Computed values

Calculations on BaCdS2 (Pnma) with DFT-r2SCAN (remark: doubtful: it includes the strain energy of another functional's geometry) yield a formation energy per atom of -1.6 eV per atom. With DFT-PBEsol, we obtain for HfWO4 (Cmmm) a formation energy per atom of -2.6 eV per atom. Calculations on SrCa3Se4 (Imma) with PBEsol+D3(BJ) (remark: doubtful: it includes the strain energy of another functional's geometry) yield a formation energy per atom of -2.1 eV per atom. Calculations on Cs4MgP2 (R-3m) with DFT-PBEsol yield a formation energy per atom of -0.3 eV per atom.